DFT results

* 2H-BaCoO3 [P63/mmc]: r2SCAN+U mean Bader basin volume (Ba) 22.5 Å³, mean Bader basin volume (Co) 6.5 Å³, mean Bader basin volume (O) 12.4 Å³